intermetallic Mn3Fe4 [No. 42] / GGA-PBEsol / E_f 0.06 eV/atom
intermetallic ScPdGa4 [No. 11] / r2SCAN+SOC / DOS within ~0.4 eV of E_F 0.272 states/eV per atom
intermetallic Ir2Rh [No. 141] / optB86b-vdW / computed electronic band gap 0.00 eV
rubidium lead thallium bromide (RbPbTlBr6) [No. 149] / HSE06 / E_f -1.07 eV/atom
intermetallic LiTaIrAl(110) surface [No. 216], film thickness 10.8 Å / r2SCAN+SOC (remark: doubtful: it includes the strain energy of another functional's geometry) / surface energy 2.46 J m⁻²
zirconium tantalum silicide (Zr2Ta3Si4) [No. 14], (010) facet, film thickness 10.2 Å / r2SCAN+SOC / DOS within ~0.2 eV of E_F 0.458 states/eV per atom
VCoPtPd [I-4m2], Ir substituting for Co, 1 in 8 / r²SCAN (remark: doubtful) / ΔE_sub -0.27 eV
intermetallic Ta3In, (110) thin film, t ≈ 7 Å, outermost In atoms replaced with Cd / mBEEF / DOS within ~0.2 eV of E_F 0.994 states/eV per atom